| compound | space group | functional | result |
|---|---|---|---|
| Ca3Al3N5 | P-1 | r2SCAN+rVV10 | theoretical Kane energy parameter of the lowest vertical band-to-band transition 0.00 eV |
| LaNi<sub>2</sub>In<sub>2</sub> | C2/m | DFT (r2SCAN) | elastic shear modulus 32 GPa; Young's modulus E 85 GPa |
| AlTa<sub>2</sub>O<sub>6</sub> | Cmmm | r2SCAN0 | ε<sub>∞</sub> 4.80; min ω<sub>opt</sub>(Γ) 60 cm-1; highest Γ-point phonon frequency including LO–TO splitting 960 cm-1 |
| Mg<sub>5</sub>Cd<sub>2</sub>In<sub>5</sub> | C2/m | DFT (r2SCAN) | bulk resistivity at room temperature 14.1 uOhm cm |